Task: estimate the binary-encounter-Bethe (BEB) theory on Hartree-Fock orbitals with an ωB97M-V threshold result for gaseous Mo(iPrCp)2 (name: bis(isopropylcyclopentadienyl)molybdenum) (remark: not checked against measurements; Hartree-Fock's electronic state may differ from DFT's).
Answer: electron-impact ionisation rate coefficient for Maxwellian electrons at kT = 2 eV 2.4e-15 m³/s, electron-impact ionisation rate coefficient for Maxwellian electrons at kT = 3 eV 1.3e-14 m³/s, electron-impact ionisation rate coefficient for Maxwellian electrons at kT = 5 eV 6.7e-14 m³/s and electron-impact ionisation rate coefficient for Maxwellian electrons at kT = 10 eV 3.1e-13 m³/s

Q: What does binary-encounter-Bethe (BEB) theory on Hartree-Fock orbitals with an ωB97M-V threshold give for gaseous SiMeEt (name: ethyl(methyl)silicon) (remark: not checked against measurements)?
A: The electron-impact ionisation rate coefficient for Maxwellian electrons at kT = 2 eV is 7e-16 m³/s, the electron-impact ionisation rate coefficient for Maxwellian electrons at kT = 3 eV is 4.1e-15 m³/s, the electron-impact ionisation rate coefficient for Maxwellian electrons at kT = 5 eV is 2.1e-14 m³/s and the electron-impact ionisation rate coefficient for Maxwellian electrons at kT = 10 eV is 9.7e-14 m³/s.

Q: What does binary-encounter-Bethe (BEB) theory on Hartree-Fock orbitals with an ωB97M-V threshold give for gaseous InMe2(NH3) (name: amminedimethylindium) (remark: not checked against measurements)?
A: The electron-impact ionisation rate coefficient for Maxwellian electrons at kT = 2 eV is 1.6e-15 m³/s, the electron-impact ionisation rate coefficient for Maxwellian electrons at kT = 3 eV is 6.8e-15 m³/s, the electron-impact ionisation rate coefficient for Maxwellian electrons at kT = 5 eV is 2.9e-14 m³/s and the electron-impact ionisation rate coefficient for Maxwellian electrons at kT = 10 eV is 1.1e-13 m³/s.

Task: estimate the binary-encounter-Bethe (BEB) theory on Hartree-Fock orbitals with an ωB97M-V threshold result for gaseous Te(tBu)F (name: (tert-butyl)fluorotellurium) (remark: not checked against measurements).
Answer: electron-impact ionisation rate coefficient for Maxwellian electrons at kT = 2 eV 7e-16 m³/s, electron-impact ionisation rate coefficient for Maxwellian electrons at kT = 3 eV 4.3e-15 m³/s, electron-impact ionisation rate coefficient for Maxwellian electrons at kT = 5 eV 2.3e-14 m³/s and electron-impact ionisation rate coefficient for Maxwellian electrons at kT = 10 eV 1.1e-13 m³/s

Task: estimate the binary-encounter-Bethe (BEB) theory on Hartree-Fock orbitals with an ωB97M-V threshold result for gaseous As(SH) (name: (sulfanyl)arsenic) (remark: not checked against measurements).
Answer: electron-impact ionisation rate coefficient for Maxwellian electrons at kT = 2 eV 5e-16 m³/s, electron-impact ionisation rate coefficient for Maxwellian electrons at kT = 3 eV 3.2e-15 m³/s, electron-impact ionisation rate coefficient for Maxwellian electrons at kT = 5 eV 1.7e-14 m³/s and electron-impact ionisation rate coefficient for Maxwellian electrons at kT = 10 eV 7.3e-14 m³/s

Q: What does binary-encounter-Bethe (BEB) theory on Hartree-Fock orbitals with an ωB97M-V threshold give for gaseous GaBr3(PMe3) (name: tribromo(trimethylphosphine)gallium) (remark: not checked against measurements)?
A: The electron-impact ionisation rate coefficient for Maxwellian electrons at kT = 2 eV is 7.5e-16 m³/s, the electron-impact ionisation rate coefficient for Maxwellian electrons at kT = 3 eV is 6.1e-15 m³/s, the electron-impact ionisation rate coefficient for Maxwellian electrons at kT = 5 eV is 3.9e-14 m³/s and the electron-impact ionisation rate coefficient for Maxwellian electrons at kT = 10 eV is 1.9e-13 m³/s.

Task: estimate the binary-encounter-Bethe (BEB) theory on Hartree-Fock orbitals with an ωB97M-V threshold result for gaseous Ir(PF3)3 (name: tris(trifluorophosphine)iridium) (remark: not checked against measurements; Hartree-Fock's electronic state may differ from DFT's).
Answer: electron-impact ionisation rate coefficient for Maxwellian electrons at kT = 2 eV 3.6e-16 m³/s, electron-impact ionisation rate coefficient for Maxwellian electrons at kT = 3 eV 2.6e-15 m³/s, electron-impact ionisation rate coefficient for Maxwellian electrons at kT = 5 eV 1.7e-14 m³/s and electron-impact ionisation rate coefficient for Maxwellian electrons at kT = 10 eV 9.8e-14 m³/s

Q: What does binary-encounter-Bethe (BEB) theory on Hartree-Fock orbitals with an ωB97M-V threshold give for gaseous GeF (name: fluorogermylidyne radical) (remark: not checked against measurements)?
A: The electron-impact ionisation rate coefficient for Maxwellian electrons at kT = 2 eV is 4.8e-16 m³/s, the electron-impact ionisation rate coefficient for Maxwellian electrons at kT = 3 eV is 2.4e-15 m³/s, the electron-impact ionisation rate coefficient for Maxwellian electrons at kT = 5 eV is 1e-14 m³/s and the electron-impact ionisation rate coefficient for Maxwellian electrons at kT = 10 eV is 3.9e-14 m³/s.

Q: What does binary-encounter-Bethe (BEB) theory on Hartree-Fock orbitals with an ωB97M-V threshold give for gaseous Nb(NMe2)3 (name: tris(dimethylamido)niobium) (remark: not checked against measurements; Hartree-Fock's electronic state may differ from DFT's)?
A: The electron-impact ionisation rate coefficient for Maxwellian electrons at kT = 2 eV is 1.8e-15 m³/s, the electron-impact ionisation rate coefficient for Maxwellian electrons at kT = 3 eV is 9.1e-15 m³/s, the electron-impact ionisation rate coefficient for Maxwellian electrons at kT = 5 eV is 4.6e-14 m³/s and the electron-impact ionisation rate coefficient for Maxwellian electrons at kT = 10 eV is 2.1e-13 m³/s.

Q: What does binary-encounter-Bethe (BEB) theory on Hartree-Fock orbitals with an ωB97M-V threshold give for gaseous TaO2(OH) (name: hydroxodioxotantalum) (remark: not checked against measurements; Hartree-Fock's electronic state may differ from DFT's)?
A: The electron-impact ionisation rate coefficient for Maxwellian electrons at kT = 2 eV is 1.2e-16 m³/s, the electron-impact ionisation rate coefficient for Maxwellian electrons at kT = 3 eV is 1.2e-15 m³/s, the electron-impact ionisation rate coefficient for Maxwellian electrons at kT = 5 eV is 8.8e-15 m³/s and the electron-impact ionisation rate coefficient for Maxwellian electrons at kT = 10 eV is 5.1e-14 m³/s.

Q: What does binary-encounter-Bethe (BEB) theory on Hartree-Fock orbitals with an ωB97M-V threshold give for gaseous Nb(NtBu)F2 (name: (tert-butylimido)difluoroniobium) (remark: not checked against measurements; Hartree-Fock's electronic state may differ from DFT's)?
A: The electron-impact ionisation rate coefficient for Maxwellian electrons at kT = 2 eV is 3.7e-16 m³/s, the electron-impact ionisation rate coefficient for Maxwellian electrons at kT = 3 eV is 2.8e-15 m³/s, the electron-impact ionisation rate coefficient for Maxwellian electrons at kT = 5 eV is 1.9e-14 m³/s and the electron-impact ionisation rate coefficient for Maxwellian electrons at kT = 10 eV is 1.1e-13 m³/s.

Task: estimate the binary-encounter-Bethe (BEB) theory on Hartree-Fock orbitals with an ωB97M-V threshold result for gaseous GeMe3(SiCl3) (name: trimethyl(trichlorosilyl)germane) (remark: not checked against measurements).
Answer: electron-impact ionisation rate coefficient for Maxwellian electrons at kT = 2 eV 4.1e-16 m³/s, electron-impact ionisation rate coefficient for Maxwellian electrons at kT = 3 eV 3.8e-15 m³/s, electron-impact ionisation rate coefficient for Maxwellian electrons at kT = 5 eV 2.8e-14 m³/s and electron-impact ionisation rate coefficient for Maxwellian electrons at kT = 10 eV 1.6e-13 m³/s

Q: What does binary-encounter-Bethe (BEB) theory on Hartree-Fock orbitals with an ωB97M-V threshold give for gaseous IrO4 (name: iridium tetroxide) (remark: not checked against measurements; its ionization threshold is unsure; Hartree-Fock's electronic state may differ from DFT's)?
A: The electron-impact ionisation rate coefficient for Maxwellian electrons at kT = 2 eV is 5.8e-17 m³/s, the electron-impact ionisation rate coefficient for Maxwellian electrons at kT = 3 eV is 6.5e-16 m³/s, the electron-impact ionisation rate coefficient for Maxwellian electrons at kT = 5 eV is 5.8e-15 m³/s and the electron-impact ionisation rate coefficient for Maxwellian electrons at kT = 10 eV is 4e-14 m³/s.

Task: estimate the binary-encounter-Bethe (BEB) theory on Hartree-Fock orbitals with an ωB97M-V threshold result for gaseous GeMe2(OMe) (name: methoxodimethylgermanium) (remark: not checked against measurements).
Answer: electron-impact ionisation rate coefficient for Maxwellian electrons at kT = 2 eV 5.3e-16 m³/s, electron-impact ionisation rate coefficient for Maxwellian electrons at kT = 3 eV 3.2e-15 m³/s, electron-impact ionisation rate coefficient for Maxwellian electrons at kT = 5 eV 1.8e-14 m³/s and electron-impact ionisation rate coefficient for Maxwellian electrons at kT = 10 eV 9.3e-14 m³/s

Task: estimate the binary-encounter-Bethe (BEB) theory on Hartree-Fock orbitals with an ωB97M-V threshold result for gaseous AsH(NHMe)2 (name: bis(methylamino)arsine) (remark: not checked against measurements).
Answer: electron-impact ionisation rate coefficient for Maxwellian electrons at kT = 2 eV 4.9e-16 m³/s, electron-impact ionisation rate coefficient for Maxwellian electrons at kT = 3 eV 3.5e-15 m³/s, electron-impact ionisation rate coefficient for Maxwellian electrons at kT = 5 eV 2e-14 m³/s and electron-impact ionisation rate coefficient for Maxwellian electrons at kT = 10 eV 1e-13 m³/s

Task: estimate the binary-encounter-Bethe (BEB) theory on Hartree-Fock orbitals with an ωB97M-V threshold result for gaseous Y(OMe) (name: methoxoyttrium) (remark: not checked against measurements; Hartree-Fock's electronic state may differ from DFT's).
Answer: electron-impact ionisation rate coefficient for Maxwellian electrons at kT = 2 eV 3.6e-15 m³/s, electron-impact ionisation rate coefficient for Maxwellian electrons at kT = 3 eV 1.3e-14 m³/s, electron-impact ionisation rate coefficient for Maxwellian electrons at kT = 5 eV 4.1e-14 m³/s and electron-impact ionisation rate coefficient for Maxwellian electrons at kT = 10 eV 1.2e-13 m³/s

Q: What does binary-encounter-Bethe (BEB) theory on Hartree-Fock orbitals with an ωB97M-V threshold give for gaseous GeF4(PH3) (name: tetrafluoro(phosphine)germanium) (remark: not checked against measurements)?
A: The electron-impact ionisation rate coefficient for Maxwellian electrons at kT = 2 eV is 5.3e-17 m³/s, the electron-impact ionisation rate coefficient for Maxwellian electrons at kT = 3 eV is 6.3e-16 m³/s, the electron-impact ionisation rate coefficient for Maxwellian electrons at kT = 5 eV is 6.1e-15 m³/s and the electron-impact ionisation rate coefficient for Maxwellian electrons at kT = 10 eV is 4.5e-14 m³/s.

Q: What does binary-encounter-Bethe (BEB) theory on Hartree-Fock orbitals with an ωB97M-V threshold give for gaseous CuCp(PF3) (name: (cyclopentadienyl)(trifluorophosphine)copper) (remark: not checked against measurements; Hartree-Fock's electronic state may differ from DFT's)?
A: The electron-impact ionisation rate coefficient for Maxwellian electrons at kT = 2 eV is 7.5e-16 m³/s, the electron-impact ionisation rate coefficient for Maxwellian electrons at kT = 3 eV is 4.3e-15 m³/s, the electron-impact ionisation rate coefficient for Maxwellian electrons at kT = 5 eV is 2.2e-14 m³/s and the electron-impact ionisation rate coefficient for Maxwellian electrons at kT = 10 eV is 1.1e-13 m³/s.

Task: estimate the binary-encounter-Bethe (BEB) theory on Hartree-Fock orbitals with an ωB97M-V threshold result for gaseous LaS (name: lanthanum monosulfide) (remark: not checked against measurements; Hartree-Fock's electronic state may differ from DFT's).
Answer: electron-impact ionisation rate coefficient for Maxwellian electrons at kT = 2 eV 4.1e-15 m³/s, electron-impact ionisation rate coefficient for Maxwellian electrons at kT = 3 eV 1.6e-14 m³/s, electron-impact ionisation rate coefficient for Maxwellian electrons at kT = 5 eV 5.3e-14 m³/s and electron-impact ionisation rate coefficient for Maxwellian electrons at kT = 10 eV 1.6e-13 m³/s

Task: estimate the binary-encounter-Bethe (BEB) theory on Hartree-Fock orbitals with an ωB97M-V threshold result for gaseous Al(nPr)Cl2 (name: dichloro(propyl)aluminium) (remark: not checked against measurements).
Answer: electron-impact ionisation rate coefficient for Maxwellian electrons at kT = 2 eV 2.4e-16 m³/s, electron-impact ionisation rate coefficient for Maxwellian electrons at kT = 3 eV 2.5e-15 m³/s, electron-impact ionisation rate coefficient for Maxwellian electrons at kT = 5 eV 1.9e-14 m³/s and electron-impact ionisation rate coefficient for Maxwellian electrons at kT = 10 eV 1.1e-13 m³/s

Task: estimate the binary-encounter-Bethe (BEB) theory on Hartree-Fock orbitals with an ωB97M-V threshold result for gaseous FeOCl2 (name: dichlorooxoiron) (remark: not checked against measurements; its ionization threshold is unsure; Hartree-Fock's electronic state may differ from DFT's).
Answer: electron-impact ionisation rate coefficient for Maxwellian electrons at kT = 2 eV 1e-16 m³/s, electron-impact ionisation rate coefficient for Maxwellian electrons at kT = 3 eV 1.2e-15 m³/s, electron-impact ionisation rate coefficient for Maxwellian electrons at kT = 5 eV 9.7e-15 m³/s and electron-impact ionisation rate coefficient for Maxwellian electrons at kT = 10 eV 5.8e-14 m³/s

Task: estimate the binary-encounter-Bethe (BEB) theory on Hartree-Fock orbitals with an ωB97M-V threshold result for gaseous ZnHBr (name: bromohydridozinc) (remark: not checked against measurements).
Answer: electron-impact ionisation rate coefficient for Maxwellian electrons at kT = 2 eV 2.5e-16 m³/s, electron-impact ionisation rate coefficient for Maxwellian electrons at kT = 3 eV 2.1e-15 m³/s, electron-impact ionisation rate coefficient for Maxwellian electrons at kT = 5 eV 1.3e-14 m³/s and electron-impact ionisation rate coefficient for Maxwellian electrons at kT = 10 eV 6e-14 m³/s

Task: estimate the binary-encounter-Bethe (BEB) theory on Hartree-Fock orbitals with an ωB97M-V threshold result for gaseous SbO (name: antimony monoxide) (remark: not checked against measurements).
Answer: electron-impact ionisation rate coefficient for Maxwellian electrons at kT = 2 eV 4.2e-16 m³/s, electron-impact ionisation rate coefficient for Maxwellian electrons at kT = 3 eV 2.5e-15 m³/s, electron-impact ionisation rate coefficient for Maxwellian electrons at kT = 5 eV 1.2e-14 m³/s and electron-impact ionisation rate coefficient for Maxwellian electrons at kT = 10 eV 4.9e-14 m³/s

Q: What does binary-encounter-Bethe (BEB) theory on Hartree-Fock orbitals with an ωB97M-V threshold give for gaseous CuCl(PF3) (name: chloro(trifluorophosphine)copper) (remark: not checked against measurements; Hartree-Fock's electronic state may differ from DFT's)?
A: The electron-impact ionisation rate coefficient for Maxwellian electrons at kT = 2 eV is 2.5e-16 m³/s, the electron-impact ionisation rate coefficient for Maxwellian electrons at kT = 3 eV is 1.9e-15 m³/s, the electron-impact ionisation rate coefficient for Maxwellian electrons at kT = 5 eV is 1.2e-14 m³/s and the electron-impact ionisation rate coefficient for Maxwellian electrons at kT = 10 eV is 6.3e-14 m³/s.